Simulation summary

Task: estimate the ωB97M-V/SMD//B3LYP-D4 result for the fourth intermediate in the aqueous cleavage of the Zr-O bond of Zr(OH)3-OZr(OH)3 (a cluster model of ZrO2) by two HF (3 further explicit waters, etchant at 1 mol/L, its parts already together, a path on which the metal first binds the new group; at this point: with the bond whole and a new group other than water on the metal).
Answer: Wiberg bond order (WBO) of the zirconium–oxygen bond to the leaving group 0.19, IAO charge on the central Zr atom 1.80 e and IAO-derived partial atomic charge on the O being displaced -0.69 e

Q: What does ωB97M-V/SMD//B3LYP-D4 give for the second transition state for Zr–O bond cleavage by aqueous F⁻ in the ZrO2 cluster model Zr(OH)3-OZr(OH)3 (6 further explicit waters, etchant at 1 mol/L, a path on which the metal first binds the new group; at this point: Zr-O breaks)?
A: The Wiberg bond order (WBO) of the zirconium–oxygen bond to the leaving group is 0.06, the IAO charge on the central Zr atom is 1.81 e and the IAO-derived partial atomic charge on the O being displaced is -0.85 e.